Calculated properties

[B3LYP-D4/C-PCM] third transition state (TS3) for H2O2 cleaving the Y-O bond of the YCl2(H2O)-OY(OH)2(H2O) cluster model of Y2O3 in aqueous solution, with the O-O bond of H2O2 retained, 3 further explicit waters, etchant at 1 mol/L, a path on which the metal first binds the new group; at this point: Y-O breaks and H transfer: internuclear distance of the scissile Y–O bond to the leaving group = 2.645 Å, imaginary frequency magnitude = 696 cm^-1